First-principles data

r²SCAN+rVV10 gives ScSe₃ in Cmcm a formation energy of -1.15 eV per atom.

r²SCAN predicts that La4Ag2N in I4/mmm has a wavelength (dip in reflectance) of 740 nm and a reflectance (dip in reflectance) of 52 %.

r²SCAN+rVV10 gives Bi₃OTe₃ in P6₃/m a mean Bader charge (Bi) of 0.99 e, a mean Bader charge (O) of -1.20 e and a mean Bader charge (Te) of -0.59 e.

r²SCAN predicts that Lu₅Ge₃O in P6₃/mcm has a unscreened plasma energy of free electrons of 2.01 eV, a least unscreened plasma energy over polarisations of 1.89 eV, a lowest plasmon of 15.96 eV, a sunlight absorbed by an opaque piece of 54 %, a daylight through a 10 nm film of 33 % and a width of hyperbolic range of 0.00 eV.